Formula & System & Functional & Remark & (-1/-2) charge transition level above the VBM of 4H-SiC [eV] \\
\hline
interstitial carbon near the interface of nitridated SiO$_{2}$ on 4H-polytype SiC(11$\bar{2}$0) & in a-SiO$_{2}$, 0.9 Å from interface 2, bonded to 1 N when q = +2 and to 1 H + 1 O + 2 Si when q = -2 & TASK & one site in one model; one charge is only metastable; includes a wider rearrangement of the stack; the defect moves or rebonds away from this site; the same calculation in HSE06 missed its lab check & 3.23 \\